- B at the (310)[001] Σ5 STGB of bcc W, interstitial segregant, 1.26 atoms/nm² of boundary: PBEsol + SOC + Landauer transport (remark: the same calculation in r2SCAN missed its lab check on pure metals' clean boundaries; may not be converged) specific resistance added to the clean boundary's -0.020 fΩ m², specific resistance 1.22 fΩ m², mean electron reflection probability 49.6 %, Landauer conductance per area 0.4067 ×10¹⁵ S/m²